Task: estimate the optB88-vdW//rev-vdW-DF2 result for the reaction OH* → H* + O* on Si-terminated tetragonal MoSi2(112) precovered with 7.3 O per nm² (1.24 nm² cell) (remark: the same calculation in rev-vdW-DF2 missed its lab check on clean surfaces' barriers; the layer has a lower arrangement that the search missed; the surface itself rearranges; counts from the reactant's rearranged layer; may include a further rebuilding of the surface).
Answer: change in transition-state energy from the clean surface, with both energies relative to the gas -1.26 eV

Task: estimate the r2SCAN+rVV10//rev-vdW-DF2 result for the surface reaction Al(CH$_{3}$)$_{3}$(a) → Al(CH$_{3}$)$_{2}$(a) + CH$_{3}$(a) on Al-terminated θ-CuAl$_{2}$(001) in the presence of preadsorbed Cl (5.5 atoms nm⁻²) (1.46 nm² cell) (remark: the same calculation in rev-vdW-DF2 missed its lab check on clean surfaces' barriers; the surface itself rearranges; the layer rearranges into a higher form than its reference, and a lower one may exist; it binds differently on the clean surface).
Answer: change in transition-state energy from the clean surface, with both energies relative to the gas 0.87 eV

Q: What does RPBE//rev-vdW-DF2 give for bond cleavage in N$_{2}$H$_{4}$* to yield NH$_{2}$NH* and H* on Rh(111) with an acetylacetonate adlayer of 1.3 ligands nm⁻² (1.57 nm² cell, acac: acetylacetonate) (remark: the clean surface's cell may differ in width)?
A: The change in transition-state energy from the clean surface, with both energies relative to the gas is -0.05 eV.

Task: estimate the rev-vdW-DF2 result for the reaction Ru(EtCp)(dmpd)* → Ru(dmpd)* + (EtCp)* on Ru(0001) precovered with 0.6 dmpd per nm² (1.59 nm² cell, dmpd: 2,4-dimethylpentadienyl) (remark: this method missed its lab check on clean surfaces' barriers; DFT didn't follow the whole path; the saddle is mainly another motion than the bond's breaking; it binds differently on the clean surface; the clean surface's value is doubtful).
Answer: change in transition-state energy from the clean surface, with both energies relative to the gas 0.53 eV